Calculated properties

GeVF$_4$ (space group Pmn2$_1$)
functional: r²SCAN+U
average vanadium spin moment with its induced spin polarisation included: 3 μB

HfPd$_2$Pt (space group Cmcm)
functional: r2SCAN
formation energy per atom: -1.0 eV atom⁻¹

Ru2HfAl (space group P4/mmm)
functional: r2SCAN
ħω_p (intraband, unscreened): 5.34 eV
lowest principal unscreened plasma frequency: 4.82 eV
ħω of the lowest plasmon: 16.35 eV
solar-weighted absorptance of an optically thick sample: 50 %
luminous transmittance of a 10 nm thick film: 33 %
spectral width of the hyperbolic regime: 0.00 eV

RhPt$_6$Sn (space group P4/mmm)
functional: r2SCAN
volume per atom: 16 Å^3/atom